According to r2SCAN+rVV10, a full inhibitor layer of methoxytrimethylsilane (bound by SiMe3(OMe) → SiC4H11O* + ½ H2) on pristine W(110) (grafting density 2.7 molecules/nm², 1.48 nm² simulation cell) (remark: a molecule has in effect broken) has a work function of 2.69 eV.